Computed values

* monoclinic LaMg$_{3}$Ag$_{2}$ [C2/m]: r2SCAN meta-GGA La 5d projected DOS at the Fermi level (states/eV per La atom) 1.87, La 4f projected DOS at the Fermi level (states/eV per La atom) 0.12, Ag 4d projected DOS at the Fermi level (states/eV per Ag atom) 0.052
* orthorhombic Sc$_{3}$Mg$_{2}$Ru [Cmmm]: r2SCAN meta-GGA minimum Sc–Ru interatomic distance 2.75 Å, minimum Sc–Mg interatomic distance 2.87 Å
* SrC$_{2}$-II [C2/c]: r2SCAN meta-GGA average QTAIM atomic volume of Sr 18.7 Å3, average QTAIM atomic volume of C 19.6 Å3
* hexagonal Mg$_{6}$AgIn$_{2}$ [P$\bar{6}$2m]: r2SCAN meta-GGA Ag 4d electron count per atom (filled states) 9.9, barycentre of the filled part of the Ag 4d band referenced to the Fermi energy -5.60 eV, In 5s electron count per atom (filled states) 1.6, barycentre of the filled part of the In 5s band referenced to the Fermi energy -5.67 eV, In 5p electron count per atom (filled states) 3.4, barycentre of the filled part of the In 5p band referenced to the Fermi energy -2.61 eV
* triclinic C$_{4}$H$_{7}$ONICl [P$\bar{1}$]: r2SCAN+rVV10 energy above hull (E$_{hull}$) 228 meV per atom, cohesive energy 4.14 eV atom⁻¹, theoretical density 2.35 g cm⁻³, DFT+SOC formation energy -0.297 eV atom⁻¹
* monoclinic AgTa(PO$_{4}$)$_{2}$ [C2/m]: r2SCAN meta-GGA calculated E$_{g}$^dir (with SOC) 2.61 eV
* rhombohedral GdI [R$\bar{3}$m]: r2SCAN+rVV10 ratio of absorption cross-section to particle volume for a small sphere suspended in water at wavelengths of 400 to 700 nm 14 μm²/μm³, ratio of absorption cross-section to particle volume for a small sphere suspended in water at wavelengths of 700 to 1350 nm 5.0 μm²/μm³
* Sr3NiFe2O9 [P-3m1]: r2SCAN+U magnetization 0.58 T, spin polarization of the density of states at the Fermi level -37 %
* orthorhombic VCr [Imma]: r2SCAN meta-GGA V 3d electron count per atom (filled states) 3.9, barycentre of the filled part of the V 3d band referenced to the Fermi energy -1.59 eV, Cr 3d electron count per atom (filled states) 5.2, barycentre of the filled part of the Cr 3d band referenced to the Fermi energy -1.71 eV
* Sc3CoCu [Fmmm]: r2SCAN meta-GGA elastic stiffness C44 20.8 GPa, elastic stiffness C55 19.8 GPa, elastic stiffness C66 9.9 GPa
* orthorhombic Ni$_{5}$Ge$_{2}$ [Cccm]: r2SCAN meta-GGA average Ni Bader charge -0.06 e, average Ge Bader charge 0.14 e
* tetragonal Cr$_{8}$Rh [I4/mmm]: r2SCAN meta-GGA volume scaling exponent of the magnetic moment 1.51, bulk modulus −V(∂P/∂V) 121 GPa